| Crystal | Symmetry | Functional | Incompressibility [GPa] |
|---|---|---|---|
| Co5BaAs3 | Cmcm | DFT (r2SCAN) | 87 |